First-principles data

Mg₂Ga (P-62c, #190), at the r2SCAN equilibrium geometry
functional: HSE06
average Fermi velocity: 7.81 ×10⁵ m/s

the asymmetric 40.5° grain boundary (5 -14 3)/(-5 -13 6) (Σ23) in bcc Nb
functional: PBEsol + Landauer transport
remark: the same calculation in r2SCAN missed its lab check; may depend on the cell's size; a form of nearly equal energy has another resistance
RA product: 0.749 fΩ m²
mean reflection coefficient for electrons arriving from the (5 -14 3) grain: 59.2 %
mean reflection coefficient for electrons arriving from the (-5 -13 6) grain: 58.7 %
Landauer conductance per unit area: 0.7876 ×10¹⁵ S/m²

gaseous BiF3, name: bismuth trifluoride
functional: r2SCAN-D4//ωB97X-D3(BJ)
remark: not checked against measurements
vertical IE: 12.25 eV
adiabatic ionization potential: 12.16 eV
VEA: 0.75 eV
adiabatic electron affinity: 1.53 eV
anion vertical electron detachment energy (VEDE): 3.26 eV

Al7BN8 (Cm), W on Al's site, an ordered alloy, on the 4b site with 4 N neighbours at a mean 1.90 Å
functional: G0W0 from r2SCAN + r2SCAN relaxation energies
remark: spin-orbit coupling matters here, and is left out; less sure for a partly filled d or f shell; an unsure finite-size correction; the host's gap may be too narrow; not converged with the cell's size; not checked against measurements
(+3/+2) charge transition level above the VBM: 2.45 eV